First-principles data

formula	symmetry	case	theory	theoretical bandgap energy [eV]
Zr3NbTa2Au4	Amm2	-	HSE12	0.0
Fe8Zn	I4/mmm	(110) surface, film thickness 11.9 Å	hybrid DFT (HSE06)	0.0
TaWGe	P-62m	(10-10) surface, film thickness 18.3 Å	HSE12	0.0
CsRbLa2O4	P-6m2	-	DFT (LDA)	3.1
La4Au3Li	Pmm2	-	DFT (r2SCAN)	0.0
Ge2STe	P21/m	(010) surface, 8.0 Å film	hybrid DFT (HSE06)	1.0
NbPtAg3Pd	Pm	-	hybrid DFT (HSE06)	0.0
TiBi	P4/nmm	sheet, 1 monolayer	SCAN+rVV10	0.0
Ag2S3	Fdd2	-	r2SCAN+D4	1.1
VW2Ge3Si3	I4mm	(110) surface, film thickness 9.1 Å	GAM	0.0
ScAg2Zn	P4mm	(110) surface, film thickness 7.0 Å	hybrid DFT (HSE06)	0.0
ScNb2B6	P6/mmm	-	DFT (r2SCAN)	0.0